DFT results

[TM] SrPd₂Si₂, (100)-oriented slab, thickness ≈ 8 Å: DOS near EF (about ±0.2 eV) = 0.601 states/eV per atom
[PBEsol] Ag2Pd3Sn (C2/m), (010) surface, 4.2 Å film: vacuum work function = 4.71 eV
[PBEsol] VGeO₄ (#109): largest atomic spin magnetic moment = 0.988 μB
[r²SCAN] BaAu₆Si₈ (#148), neutral gold vacancy (V_Au), 30-atom host supercell: mean radial displacement of the defect's first coordination shell (positive outward) = -0.041 angstrom, largest displacement of a host atom = 0.307 angstrom
[r²SCAN] UAu₂Al₂ (#67) (remark: not the ground state): DOS near EF (about ±0.4 eV) = 0.837 states/eV per atom, spin polarization ratio near the Fermi energy = 44.31 %, largest atomic spin magnetic moment = 2.686 μB
[HSE06] MgNi₃ (0001) (#194), 4.1 Å thick layer (remark: doubtful: it includes the strain energy of another functional's geometry): surface energy σ = 1.17 J/m2
[HSE06+D3] Sn₃ZnO₄ (#38): calculated lowest direct bandgap = 2.031 eV
[TASK] ThOI₂ (#160), 2D sheet, 1L nanosheet: electron affinity = 3.55 eV
[vdW-DF2] SrAu₂ZnSn (#119), aluminum-for-zinc substitution (Al_Zn), on 1 of 5 sublattice sites (remark: doubtful: it includes the strain energy of another functional's geometry): ΔE_sub = -0.18 eV
[PBEsol] Ga₄NPAs₂ (#38), silicon-for-arsenic substitution (Si_As), on 1 of 8 sublattice sites: ΔE_sub = 1.25 eV
[r²SCAN] monoclinic LaTaO₄ (#14), cadmium-for-lanthanum substitution (Cd_La), on 1 of 4 sublattice sites: a-axis lattice constant = 7.645 angstrom, b = 5.581 angstrom, cell length c = 7.748 angstrom, change in average atomic volume = -1.193 %
[HSE12s] BaIn₃Bi₂ (110) (#12), 10.6 Å thick layer: DOS near EF (about ±0.2 eV) = 0.319 states/eV per atom
[HSE06] SrCa₂Au₃ (110) (#123), 5.1 Å thick layer: vacuum work function = 2.49 eV
[PBEsol] Pd₂Al (#62), gallium-for-palladium substitution (Ga_Pd) (site 2 of 2), on 1 of 16 sublattice sites: DOS near EF (about ±0.4 eV) = 0.281 states/eV per atom
[r²SCAN] Ca₃PtAl₃Sn₂, (101̄0)-oriented slab, around 12 Å in thickness, indices relative to the ordered structure's axes: vacuum work function = 3.32 eV
[PBEsol] CrIr₅, (101̄0)-oriented slab, t_film ≈ 12 Å, surface ∥ parent {11-20}_hex, Co replacing the outermost Ir (remark: doubtful): calculated bandgap = 0.00 eV
[PBEsol] Zn₆S₅Se (#5), neutral antisite selenium on the sulfur sublattice (Se_S) (site 1 of 3), pure-element reservoirs, 36-atom supercell: E_form = 0.36 eV
[optB88-vdW] Mg2AuIn (P4/mmm), Ca substituting for Mg, 1 in 16 (remark: doubtful: it includes the strain energy of another functional's geometry): ΔE_sub = -0.69 eV
[SevenNet-l3i5 (machine-learned potential)] Sr6AlInO2 (Fm-3m): volume per atom = 28.5 Å3/atom
[PET-OMat-S (machine-learned potential)] ZnGeSbP (#24): volume per atom = 24.8 Å3/atom
[PET-OMat-S (machine-learned potential)] HoCoGe₂ (001) (#63), 4.1 Å thick layer: surface energy σ = 1.04 J/m2
[r²SCAN] Zr5Fe4Rh (P4/mmm), (110) surface, 6.7 Å film: DOS near EF (about ±0.2 eV) = 0.975 states/eV per atom, spin polarization ratio near the Fermi energy = -41.25 %, largest atomic spin magnetic moment = 2.612 μB
[PBEsol] CeOBiS₂ (101) (#129), 7.8 Å thick layer: mean nearest-neighbour (NN) spacing = 2.488 angstrom, film thickness t from the outermost nuclear positions = 6.246 angstrom, minimum interatomic distance = 2.082 angstrom
[r2SCAN+SOC] HgIn2PbCl4 (C2/m), Sn substituting for In, 1 in 6: ΔE_sub = 1.21 eV